Simulation summary

At the DFT-r2SCAN level, the (S$_\text{O}$ + Sn$_\text{Hf}$) complex in monoclinic HfO$_2$ (space group P2$_1$/c, no. 14) (O site (3 × Hf, 2.04–2.14 Å), q = 0) (remark: such values missed their lab check) shows an initial-state O 1s binding-energy shift from the perfect crystal (one atom 2.2 Å from the defect's centre) of -0.14 eV, an initial-state O 1s binding-energy shift from the perfect crystal (one atom 2.3 Å from the defect's centre) of -0.09 eV, an initial-state O 1s binding-energy shift from the perfect crystal (one atom 2.4 Å from the defect's centre) of 0.22 eV, an initial-state O 1s binding-energy shift from the perfect crystal (one atom 2.5 Å from the defect's centre) of -0.56 eV, an initial-state O 1s binding-energy shift from the perfect crystal (one atom 2.8 Å from the defect's centre) of 0.37 eV and an initial-state O 1s binding-energy shift from the perfect crystal (one atom 3.1 Å from the defect's centre) of 0.44 eV.
According to DFT-r2SCAN, the (Ga$_\text{Zr}$ + N$_\text{O}$) complex in monoclinic ZrO$_2$ (space group P2$_1$/c, no. 14) (O site (3 × Zr, 2.05–2.16 Å), q = +2) (remark: such values missed their lab check) has an initial-state O 1s binding-energy shift from the perfect crystal (one atom 1.9 Å from the defect's centre) of 1.83 eV, an initial-state O 1s binding-energy shift from the perfect crystal (one atom 2.0 Å from the defect's centre) of 2.18 eV, an initial-state O 1s binding-energy shift from the perfect crystal (mean over 2 atoms 2.5 Å from the defect's centre) of 0.43 eV, an initial-state O 1s binding-energy shift from the perfect crystal (mean over 2 atoms 2.9 Å from the defect's centre) of 0.47 eV, an initial-state O 1s binding-energy shift from the perfect crystal (mean over 2 atoms 3.1 Å from the defect's centre) of 0.46 eV and an initial-state O 1s binding-energy shift from the perfect crystal (one atom 3.4 Å from the defect's centre, the 3rd highest in value of 3 sorts there) of 0.32 eV.
According to DFT-r2SCAN, Ti on Hf's site next to interstitial H in HfZrO4 (space group Pc) (polar orthorhombic phase, Hf and Zr in alternate (001) planes, charge +1) (remark: such values missed their lab check) has an initial-state O 1s binding-energy shift from the perfect crystal (one atom 1.2 Å from the defect's centre) of 1.72 eV, an initial-state O 1s binding-energy shift from the perfect crystal (one atom 1.7 Å from the defect's centre) of 0.28 eV, an initial-state O 1s binding-energy shift from the perfect crystal (one atom 1.9 Å from the defect's centre) of 0.24 eV, an initial-state O 1s binding-energy shift from the perfect crystal (one atom 2.7 Å from the defect's centre, the lower in value of 2 sorts there) of 0.14 eV, an initial-state O 1s binding-energy shift from the perfect crystal (one atom 2.7 Å from the defect's centre, the higher in value of 2 sorts there) of 0.35 eV and an initial-state O 1s binding-energy shift from the perfect crystal (one atom 2.8 Å from the defect's centre) of 0.42 eV.